Q: What does r²SCAN+U give for GaCr2VO6 (R3)?
A: The bulk over shear modulus is 2.25, the longitudinal sound speed is 8.27 km/s, the transverse sound speed is 4.37 km/s, the mean sound speed is 4.88 km/s, the Debye temperature is 679 K and the minimum lattice thermal conductivity is 2.1 W/(m K).

Q: What does DFT (r2SCAN) give for Li4P2O7 (P21/c)?
A: The electrons per atom (filled shells, P 3p) is 1.1, the band centre from the valence band top (filled shells, P 3p) is -4.66 eV, the electrons per atom (filled shells, O 2p) is 5.1 and the band centre from the valence band top (filled shells, O 2p) is -2.33 eV.

Task: estimate the DFT (r2SCAN) result for Ca3Pt2In3 (P-62m).
Answer: resistivity times mean free path along worst axis 20.8 ×10⁻¹⁶ Ω m²

Q: What does DFT (r2SCAN) give for HfZr2Ir3 (Immm)?
A: The permittivity at 633 nm (ε1) is 7.9 and the permittivity at 633 nm (ε2) is 24.